Calculated properties

| compound | system | theory | remark | result |
|---|---|---|---|---|
| iPrOH adsorbed on bare RuO2(110) | coverage 0.85 per nm², intact | r2SCAN+rVV10 | the slab's magnetism is unchecked; the slab's magnetism is probably much exaggerated | net Bader charge of the adsorbate 0.16 e; Δφ upon adsorption -0.85 eV; absolute Hirshfeld spin moment of the adsorbate 0.01 μ_B |
| AlCl3 adsorbed on Ge(110), with one H on each top Ge atom | coverage 0.74 per nm², intact | r2SCAN+rVV10 | - | net Bader charge of the adsorbate -0.03 e; adsorption-induced vacuum level shift 0.78 eV |
| COOH adsorbed on N/Ti-terminated TiN(100) | - | rev-vdW-DF2 | - | net Bader charge of the adsorbate -0.68 e; adsorbate-induced work function change, one adsorbate per 1.07 nm² 0.24 eV; wavenumber of the stiffest harmonic adsorbate mode 3422 cm⁻¹ |
| Ni(cyclo[C(CHCH3)CHCHCHCH]) adsorbed on Ni/Si-terminated NiSi(111) | - | rev-vdW-DF2 | - | net Bader charge of the adsorbate -0.80 e; adsorbate-induced work function change, one adsorbate per 1.16 nm² -0.70 eV; wavenumber of the stiffest harmonic adsorbate mode 3151 cm⁻¹ |
| AlMe3 adsorbed on fluorinated bixbyite In2O3(111), with 10.1 F per nm² | coverage 0.56 per nm², intact | r2SCAN+rVV10 | partly dissociated, with a bond stretched by over 18%; one of several forms of this termination; at best metastable, as a reacted form is lower in r2SCAN+rVV10 | net Bader charge of the adsorbate 0.47 e; adsorption-induced vacuum level shift -0.48 eV |
| CH$_{3}$CHCH/Co(0001) adsorption system | - | rev-vdW-DF2 | - | net Bader charge of the adsorbate -0.45 e; adsorbate-induced work function change, one adsorbate per 0.85 nm² -0.61 eV; wavenumber of the stiffest harmonic adsorbate mode 3007 cm⁻¹ |
| di-sec-butylamine adsorbed on α-cristobalite SiO2(101) with 4.9 single silanols per nm² | coverage 0.61 per nm², intact | r2SCAN+rVV10 | - | net Bader charge of the adsorbate 0.14 e; adsorption-induced vacuum level shift -0.66 eV |
| BN/RhAl(110) with mixed Al/Rh termination | - | rev-vdW-DF2 | - | net Bader charge of the adsorbate -1.24 e; adsorbate-induced work function change, one adsorbate per 1.01 nm² 0.04 eV; wavenumber of the stiffest harmonic adsorbate mode 1411 cm⁻¹ |
| NH$_{2}$ adsorbed on the Mo(110) surface precovered with 5.3 × 10^14 Cl atoms/cm² | 1.12 nm² cell | rev-vdW-DF2 | - | net Bader charge of the adsorbate -0.45 e; work function shift upon adsorption -0.22 eV; wavenumber of the stiffest harmonic adsorbate mode 3405 cm⁻¹ |
| Ru(C2H5)Cp(CO) adsorbed on Ru(10-15) | - | rev-vdW-DF2 | - | net Bader charge of the adsorbate -0.75 e; adsorbate-induced work function change, one adsorbate per 1.69 nm² -0.41 eV; wavenumber of the stiffest harmonic adsorbate mode 3102 cm⁻¹ |
| Ta(NMe2)5 adsorbed on bare NiAl(110) | coverage 1.08 per nm², intact | r2SCAN+rVV10 | - | net Bader charge of the adsorbate -0.03 e; Δφ upon adsorption -0.94 eV |
| SiH3(NMe2) adsorbed on aminated monoclinic HfO2(001), with 3.8 bridging NH2 and 3.8 bridging OH per nm² | coverage 0.95 per nm², intact | r2SCAN+rVV10 | the surface is metastable, as it has a lower form | net Bader charge of the adsorbate 0.03 e; adsorption-induced vacuum level shift -0.27 eV |
| Ta(NMe2)5 adsorbed on bare monoclinic ZrO2(-111) | coverage 0.75 per nm², intact | r2SCAN+rVV10 | partly dissociated, with a bond stretched by over 18% | net Bader charge of the adsorbate 0.02 e; adsorption-induced vacuum level shift -0.89 eV |
| cyclo[CCHCHCHCH] adsorbate on Ni-terminated Ni$_{2}$Si(100) in the δ phase (setting with b < a < c) | - | rev-vdW-DF2 | - | net Bader charge of the adsorbate -0.43 e; adsorbate-induced work function change, one adsorbate per 1.05 nm² -0.53 eV; wavenumber of the stiffest harmonic adsorbate mode 3142 cm⁻¹ |
| Rh(CH2CCH2) adsorbed on Si-terminated MnP-type RhSi(011) (axes b < a < c) | - | rev-vdW-DF2 | - | net Bader charge of the adsorbate -1.79 e; adsorbate-induced work function change, one adsorbate per 1.58 nm² -0.20 eV; wavenumber of the stiffest harmonic adsorbate mode 3013 cm⁻¹ |
| IrH(PF$_{3}$)$_{4}$ adsorbed on Ir(111) with a precoverage of 5.6 CO nm⁻² | 1.61 nm² cell | rev-vdW-DF2 | an adsorbed state may be short-lived | net Bader charge of the adsorbate -0.03 e; work function shift upon adsorption -0.20 eV; wavenumber of the stiffest harmonic adsorbate mode 2075 cm⁻¹ |
| cyclo-CH$_{2}$CH$_{2}$CH$_{2}$CH$_{2}$CH adsorption structure on HfN(100) with Hf/N surface termination | - | rev-vdW-DF2 | the program warned about an electronic state | net Bader charge of the adsorbate -0.65 e; adsorbate-induced work function change, one adsorbate per 1.03 nm² 0.10 eV; wavenumber of the stiffest harmonic adsorbate mode 2987 cm⁻¹ |
| Ta((CH3)3CN) adsorbed on N-terminated ε-TaN(10-11) | - | rev-vdW-DF2 | - | net Bader charge of the adsorbate -0.23 e; adsorbate-induced work function change, one adsorbate per 1.12 nm² -0.95 eV; wavenumber of the stiffest harmonic adsorbate mode 3031 cm⁻¹ |
| MoF adsorbed on Mo/N-terminated β-Mo2N(001) | - | rev-vdW-DF2 | - | net Bader charge of the adsorbate -0.10 e; adsorbate-induced work function change, one adsorbate per 1.08 nm² 0.68 eV; wavenumber of the stiffest harmonic adsorbate mode 622 cm⁻¹ |
| SiFCH$_{3}$/CoSi(100) with mixed Co/Si termination | - | rev-vdW-DF2 | - | net Bader charge of the adsorbate 0.31 e; adsorbate-induced work function change, one adsorbate per 1.17 nm² -0.22 eV; wavenumber of the stiffest harmonic adsorbate mode 3035 cm⁻¹ |
| BBB(ads) on RuAl(100) with Al termination | - | rev-vdW-DF2 | - | net Bader charge of the adsorbate -3.32 e; adsorbate-induced work function change, one adsorbate per 1.07 nm² 0.84 eV; wavenumber of the stiffest harmonic adsorbate mode 1122 cm⁻¹ |
| cyclo[CH2CH2CHCHCH] adsorbed on Sc/Si-terminated ScSi(010) (axes c < a < b) | - | rev-vdW-DF2 | - | net Bader charge of the adsorbate -0.77 e; adsorbate-induced work function change, one adsorbate per 1.16 nm² 0.17 eV; wavenumber of the stiffest harmonic adsorbate mode 3084 cm⁻¹ |
| Al(CH3)Cl adsorbed on Al-terminated θ-CuAl2(001) | - | rev-vdW-DF2 | - | net Bader charge of the adsorbate 0.06 e; adsorbate-induced work function change, one adsorbate per 1.46 nm² 0.19 eV; wavenumber of the stiffest harmonic adsorbate mode 3012 cm⁻¹ |
| C adatom on Rh(111) precovered with 6.0 N atoms per nm² | 1.01 nm² cell | rev-vdW-DF2 | the layer has a lower arrangement that the search missed | net Bader charge of the adsorbate -0.33 e; work function shift upon adsorption 0.08 eV; wavenumber of the stiffest harmonic adsorbate mode 626 cm⁻¹ |